DFT results

At the DFT-r2SCAN level, the (100) face of orthorhombic plutonium (Fddd, #70) (9.6 Å thick layer) shows a work function φ of 3.1 eV.